HfZrO4 (space group Pc), W on Hf's site next to interstitial H, polar orthorhombic phase, Hf and Zr in alternate (001) planes, charge -1, spin 1, about C1 symmetry, nucleus: Hf with 7 O at 2.04 to 2.28 Å, 3.34 Å from the atom with the most spin / HSE06 (remark: hardly checked against measurements for such a metal; the isotropic part lacks core polarization) / Hf-177 isotropic HFCC: 4.36 MHz / ¹⁷⁷Hf dipolar HFC A_dip (A∥ = A_iso + 2A_dip): 0.28 MHz
m-HfO2, pair made of Ba substituting for Hf and a H interstitial, charge 0, spin 1/2, about C1 symmetry, nucleus: Hf with 7 O at 1.98 to 2.35 Å, 2.28 Å from the atom with the most spin / DD-PBE0 on HSE06 geometries (remark: this charge is never the stable one; the isotropic part lacks core polarization) / Hf-177 isotropic HFCC: -19.7 MHz / ¹⁷⁷Hf dipolar HFC A_dip (A∥ = A_iso + 2A_dip): -0.58 MHz
monoclinic ZrO2 (space group P21/c), Hf on Zr's site next to Ti on Zr's site, charge -1, spin 1/2, about C1 symmetry, nucleus: Hf with 7 O at 2.07 to 2.26 Å, part of the defect, 3.43 Å from the atom with the most spin / PBEsol on HSE06 geometries (remark: hardly checked against measurements for such a metal; the isotropic part lacks core polarization) / Hf-177 isotropic HFCC: -0.38 MHz / ¹⁷⁷Hf dipolar HFC A_dip (A∥ = A_iso + 2A_dip): 0.07 MHz
alpha-quartz SiO2 (space group No. 154), pair made of F substituting for O and Hf substituting for Si, charge 0, spin 1/2, about C1 symmetry, nucleus: Hf with 3 O at 1.91 to 1.92 Å and 1 F at 1.99 Å, part of the defect, 2.94 Å from the atom with the most spin / HSE06 (remark: this charge is never the stable one; the isotropic part lacks core polarization) / Hf-177 isotropic HFCC: 157 MHz / ¹⁷⁷Hf dipolar HFC A_dip (A∥ = A_iso + 2A_dip): 16.8 MHz
HfSiO4 (space group I41/amd), N on O's site next to N on O's site, charge -1, spin 1/2, about C1 symmetry, nucleus: Hf with 2 N at 2.03 to 2.24 Å and 6 O at 2.15 to 2.36 Å, 2.24 Å from the atom with the most spin / HSE06 (remark: this charge is never the stable one; the isotropic part lacks core polarization) / Hf-177 isotropic HFCC: -20.1 MHz / ¹⁷⁷Hf dipolar HFC A_dip (A∥ = A_iso + 2A_dip): -0.59 MHz
beta-Si3N4, pair made of Hf substituting for Si and the N vacancy, charge 0, spin 1/2, on the N site with 3 Si at a mean 1.73 Å, about Cs symmetry, nucleus: Hf with 4 N at 2.01 to 2.74 Å, part of the defect and with the most spin / DD-PBE0 on HSE06 geometries (remark: hardly checked against measurements for such a metal; the orbital term is left out, and may be large; the isotropic part lacks core polarization) / Hf-177 isotropic HFCC: -4.99 MHz / ¹⁷⁷Hf dipolar HFC A_dip (A∥ = A_iso + 2A_dip): 12.8 MHz